Simulation summary

When the reaction Rh(acac)(CO)2* → Rh(CH3C(O)CHC(CH2)O)(CO)2* + H* on Rh(111) precovered with 5.1 C2H5 per nm² (1.57 nm² cell, acac: acetylacetonate) is calculated with rev-vdW-DF2 (remark: this method missed its lab check on clean surfaces' barriers; the barrier may be too high, as the path starts above the reactants' lowest state), the activation barrier relative to the adsorbed reactant is 2.23 eV, the E_TS − E(gas-phase reactant) is 0.58 eV and the ΔΔE_TS (covered − clean, each vs. gas phase) is 3.50 eV.